Calculated properties

Compound; Symmetry; System; Functional; Remark; Result; expt.
beta-HgS (110) surface; -; 6.3 Å thick film; WC; -; VBM depth below vacuum 5.32 eV; HgS (phase not stated): ionisation energy = 5.9 eV (photoelectric threshold)
In3P2Sb; Imm2, No. 44; -; DFT-HSE06; -; theoretical Eg 0.76 eV; -
Sn2SiGe3; P3m1, No. 156; In at the Sn position (In_{Sn}) (site 2 of 2), 1-in-8 replacement; PET-OMat-S (machine-learned potential); -; substitutional energy 0.29 eV; -
HgKAs; P6_3/mmc, No. 194; In at the Hg position (In_{Hg}), 1-in-8 replacement; r2SCAN+D3(BJ); -; theoretical occupied-unoccupied gap 0.000 eV; -
CuCaP (11-20) surface; P6_3/mmc, No. 194; 6.0 Å thick film; DFT-r2SCAN; -; "average nearest-neighbour interatomic distance 2.448 Å; z_max − z_min of the slab's atomic positions 4.181 Å; shortest interatomic contact 2.222 Å"; -
AlScN2; Cm, No. 8; -; DFT-r2SCAN; -; "ρ_calc 4.198 g/cm3; average nearest-neighbour interatomic distance 2.087 Å; cell length a 15.72 Å; cell length b 3.035 Å; length of lattice vector c 5.269 Å; lattice angle β of the conventional cell 109.4 °"; -
Si3Ge; P-4m2, No. 115; -; GFN1-xTB (tight binding); -; "highest phonon frequency at q = 0 for the cell used in the calculation 435.2 cm⁻¹; ΔE_mix vs. Fd-3m Si and Fd-3m Ge -71.54 meV atom⁻¹"; -
SrIn2Al2; Imm2; (100) surface, 4.7 Å film; DFT-PBE; -; work function φ 3.84 eV; -
Si2CGe (100) surface; Pmn2_1, No. 31; 10.1 Å thick film; DFT-r2SCAN; -; VBM depth below vacuum 5.07 eV; -
BiSbS3; Cm; sheet, 1 layer; PBE+D3; -; conduction band minimum below the vacuum level 4.87 eV; -
Cd2ZnSe2Te; P3m1, No. 156; -; HSE06@PBE; -; theoretical direct band gap 1.311 eV; -
Cu2SrSb2 (110) surface; P4/nmm, No. 129; 6.8 Å thick film; optB86b-vdW; doubtful: it includes the strain energy of another functional's geometry; surface energy per unit area 0.78 J/m2; -
HfTiSi4; Amm2; neutral Si vacancy (site 3 of 4), 30-atom cell, from the pure elements; DFT-PBEsol; -; E_f 1.61 eV; -
PtCo2Fe3; P4/mmm, No. 123; -; SevenNet-0 (machine-learned potential); -; "GH 57.53 GPa; modulus of elasticity (Hill average) 151.3 GPa; elastic stiffness constant C11 183.8 GPa; elastic stiffness constant C12 93.71 GPa; elastic stiffness constant C13 119.2 GPa; elastic stiffness constant C33 209.7 GPa"; -
ScAl3N4; Pmm2; neutral N vacancy (next to 3 Al and 1 Sc), 32-atom cell, from the pure elements; MACE-MPA-0 (machine-learned potential); -; E_f 4.28 eV; -
Al4CuIr (100) surface; I422, No. 97; 9.1 Å thick film; DFT (LDA); -; work function φ 4.40 eV; -